DFT results

MgAg2Zn6 (C2/m)
functional: DFT-PBEsol
bulk modulus B0: 88 GPa

La2Co3Ir (R-3m, rhombohedral)
functional: DFT-PBEsol
bulk modulus B0: 148 GPa

V6Fe7 (R-3m, rhombohedral)
functional: SevenNet-0 (machine-learned potential)
bulk modulus B0: 191 GPa

La2Au6Al (P-3m1)
functional: SevenNet-l3i5 (machine-learned potential)
bulk modulus B0: 92 GPa

Li2SnS3 (Cmc21, orthorhombic)
functional: MACE-MPA-0+D3(BJ) (machine-learned potential)
bulk modulus B0: 37 GPa

Ba5Mg (C2/m, monoclinic)
functional: MACE-MPA-0 (machine-learned potential)
bulk modulus B0: 11 GPa

Zr6MoAg (C2/m, monoclinic)
functional: PET-OMat-S (machine-learned potential)
bulk modulus B0: 101 GPa

Y2TaNbN4O2 (C2, monoclinic)
functional: DFT-r2SCAN
bulk modulus B0: 204 GPa

Fe2CoNi3 (Cmmm, orthorhombic)
functional: MEAM (force field)
bulk modulus B0: 191 GPa

Zn2Hg3SeTe4 (C2)
functional: PET-OMat-S+D3(BJ) (machine-learned potential)
bulk modulus B0: 44 GPa

Ca4IrPt (C2/c, monoclinic)
functional: SevenNet-l3i5 (machine-learned potential)
bulk modulus B0: 42 GPa

SnGeSb4Te8 (Pm, monoclinic)
functional: rVV10
bulk modulus B0: 33 GPa

InO (I4/mmm)
functional: DFT-r2SCAN
bulk modulus B0: 96 GPa

ScAsO3 (R3m, rhombohedral)
functional: DFT (LDA)
bulk modulus B0: 100 GPa

Zr2TaC2N (P3m1, trigonal)
functional: DFT-PBEsol
bulk modulus B0: 273 GPa

ordered TiIn0.8Ga0.2 (P4/mmm, tetragonal)
functional: DFT-PBEsol
bulk modulus B0: 113 GPa